Calculated properties

formula & theory & ionization energy (HSE06) [eV] & HSE06 electron affinity of the most stable surface [eV] \\
\hline
wolframite-type manganese(II) molybdate (010) surface & HSE06, as a correction to r2SCAN+rVV10 & 6.13 & 3.97 \\